| compound | space group | system | theory | result |
|---|---|---|---|---|
| NiZnSi | P4/nmm | - | r²SCAN | formation energy from the elements -0.24 eV atom⁻¹ |
| Pb₃Se₂S | P-3m1 | gap: G0W0, wavelength: 365, period: 100, width: 30, height: 150 | Meep, on r2SCAN+rVV10 with the gap of G0W0@r2SCAN | wire-grid polarisation extinction ratio for 365 nm light 46.8 dB; transmission of the wire grid at 365 nm 61 % |